{"formula": "pristine In0.5Ga0.5As (110) facet", "case": "surface As atom (bonded to Ga and In, and to N of the adsorbate; 1.2 Å above the adsorbate-free surface's top heavy atom) beside reacted NF3 (split into F2N (on As) and F (on Ga and In)), 0.69 nm⁻² coverage", "xc": "r²SCAN ΔSCF on r²SCAN+rVV10 geometries", "remark": "its lab check passed, but had no case like this; the alloy is an ordered stand-in; other products may be lower", "As 3d5/2 core-level shift with respect to the substrate line [eV]": 0.55, "initial-state component of the As 3d5/2 binding energy shift with respect to the substrate line [eV]": 0.18, "As 3d5/2 final-state shift vs. the substrate line [eV]": 0.37}
{"formula": "pristine InAs (110) facet", "case": "surface As atom (bonded to 3 In, and to Mo of the adsorbate; 0.4 Å below the adsorbate-free surface's top heavy atom) beside the adsorbed product of the step MoO2Cl2 → MoO2Cl* + Cl*, 0.64 nm⁻² coverage", "xc": "HSE06 ΔSCF on r²SCAN+rVV10 geometries", "remark": "its lab check passed, but had no case like this; the product may have lower forms", "As 3d5/2 core-level shift with respect to the substrate line [eV]": 0.63}